First-principles data

vdW-DF-cx predicts that Y2SbTe4 (No. 166) has a magnetic moment of 0.00 μB/atom.
r2SCAN predicts that Cu3Ga3Al4 (No. 229) has a magnetic moment of 0.00 μB/atom.
r2SCAN gives TaW2Si5 (No. 123) a magnetic moment of 0.00 μB/atom.
r2SCANh gives Ga4Al6BiSb7As2 (No. 1) a magnetic moment of 0.00 μB/atom.
r2SCAN+rVV10 gives Cu2HgGeSeS3 (No. 8) a magnetic moment of 0.00 μB/atom.
LDA gives Ti2V2W3Zn (No. 123) a magnetic moment of 0.00 μB/atom.
HSE06+D3 predicts that WMo3S8 (No. 160) has a magnetic moment of 0.00 μB/atom.
rev-vdW-DF2 gives bismuth telluroiodide (BiTeI) (No. 59) a magnetic moment of 0.00 μB/atom.
r2SCAN gives ZnGaPS (No. 25) a magnetic moment of 0.00 μB/atom.
r2SCAN predicts that HfTa2Nb5 (No. 166) has a magnetic moment of 0.00 μB/atom.
PBEsol predicts that LaAg8Ga4 (I4/mcm) has a magnetic moment of 0.00 μB/atom.
r2SCAN gives HgGa2O4 (Pnma) a magnetic moment of 0.00 μB/atom.
r2SCAN+rVV10 gives zinc blende magnesium telluride a magnetic moment of 0.00 μB/atom.
HSE06 predicts that tungsten trioxide (WO3) (No. 147) has a magnetic moment of 0.00 μB/atom.
r2SCANh predicts that HgZn3Si4As8 (No. 81) has a magnetic moment of 0.00 μB/atom.
r2SCAN predicts that Na4YSb3Se8 (No. 166) has a magnetic moment of 0.00 μB/atom.
rev-vdW-DF2 gives α-TiNBr (Pmmn) a magnetic moment of 0.00 μB/atom.
r2SCAN predicts that Sr2GeI2 (No. 12) has a magnetic moment of 0.00 μB/atom.
r2SCAN+rVV10 predicts that PdSiS3 (No. 12) has a magnetic moment of 0.00 μB/atom.
r2SCAN gives Mg2Ni9Ge8 (P6/mmm) a magnetic moment of 0.00 μB/atom.
r2SCAN+rVV10 predicts that Ge5Se2 (No. 65) has a magnetic moment of 0.00 μB/atom.
r2SCAN gives RbMn4O8 (No. 11) (remark: the magnetic order is undecided) a magnetic moment of 0.08 μB/atom.
r2SCAN gives Fe3Ru3Al4Si6 (No. 118) a magnetic moment of 0.00 μB/atom.
r2SCAN predicts that chalcopyrite-type BeSiP2 has a magnetic moment of 0.00 μB/atom.
r2SCAN+rVV10 gives Ag2CdGa12Te20 (No. 146) a magnetic moment of 0.00 μB/atom.
r2SCANh gives La2Pt2O7 (Fd-3m) a magnetic moment of 0.00 μB/atom.
r2SCAN+rVV10 gives Be2GeS4 (No. 121) a magnetic moment of 0.00 μB/atom.
r2SCAN predicts that Re8CuAl5 (No. 129) has a magnetic moment of 0.00 μB/atom.
r2SCAN gives HgNb6S8 (No. 147) a magnetic moment of 0.00 μB/atom.
r2SCAN+U gives SnMoO4 (No. 15) a magnetic moment of 0.00 μB/atom.
r2SCAN gives Rb2TaNbO6 (I4mm) a magnetic moment of 0.00 μB/atom.
r2SCAN predicts that Li16Cu5Al11 (No. 216) has a magnetic moment of 0.00 μB/atom.